First-principles data

clean m-HfO₂(001), F atom (bonded to 2 Hf of the surface; one of 3 alike) of reacted NF3 (split into N (on O) and 3 × F (on Hf)), adsorbed at a surface density of 0.95 × 10¹⁴ per cm² by r2SCAN ΔSCF on r2SCAN+rVV10 geometries (remark: its lab check passed, but had no case like this; the surface is metastable, as it has a lower form; other products may be lower) => BE(F 1s) relative to E_vac of the surface prior to adsorption (single-line experimental calibration) 690.57 eV